- SmMnGa in Pnma: r²SCAN calculated density 7.14 g cm⁻³, signed distance to the hull of all other phases (positive above) -3 meV per atom, DOS at the Fermi level 0.22 per eV per atom
- SnGeO2 in P4mm: r²SCAN calculated density 5.82 g cm⁻³, signed distance to the hull of all other phases (positive above) 202 meV per atom, cohesive energy per atom 4.41 eV atom⁻¹
- Sr2AuO3 in C2/m: r2SCAN+rVV10 calculated density 7.29 g cm⁻³, signed distance to the hull of all other phases (positive above) 73 meV per atom, cohesive energy per atom 4.83 eV atom⁻¹
- ZrPtGe in F-43m: r²SCAN calculated density 10.15 g cm⁻³, signed distance to the hull of all other phases (positive above) -222 meV per atom, cohesive energy per atom 6.21 eV atom⁻¹